First-principles data

In2GaAlN4 (space group P3m1) by PBE => electron effective mass 0.09 m0